Simulation summary

Compound; Symmetry; Functional; Remark; Result
Al4P2AsSb; I-4, No. 82; SOGGA; -; harmonic mean of the directional hole effective masses 0.274 mₑ
lithium silver bismuth chloride (Li2AgBiCl6); R3, No. 146; r²SCAN; -; harmonic mean of the directional hole effective masses 2.497 mₑ
strontium hafnium oxide (Sr6HfO8); Fm-3m, No. 225; OFR2; doubtful; harmonic mean of the directional hole effective masses 1.326 mₑ
magnesium cadmium mercury selenide (MgCdHgSe3); Cm, No. 8; GGA-PBEsol; -; "harmonic mean of the directional hole effective masses 0.189 mₑ; GH 14.72 GPa; Hill-averaged Young's modulus 40.23 GPa; polycrystalline Poisson's ratio ν (Hill average) 0.366; longitudinal sound speed in the polycrystalline material 3.489 km/s"
ScInN2; P4/nmm; GGA-PBEsol; -; "harmonic mean of the directional hole effective masses 0.479 mₑ; GH 122.5 GPa; Hill-averaged Young's modulus 303.8 GPa; C11 376.1 GPa; C12 79.64 GPa"
MgZnAsI; R-3m, No. 166; r2SCAN+D3(BJ); -; harmonic mean of the directional hole effective masses 0.285 mₑ
Lu2S2Te; Immm, No. 71; LAK; -; harmonic mean of the directional hole effective masses 0.351 mₑ
potassium gallium selenide (KGaSe2); I-42d, No. 122; r²SCAN; -; harmonic mean of the directional hole effective masses 0.617 mₑ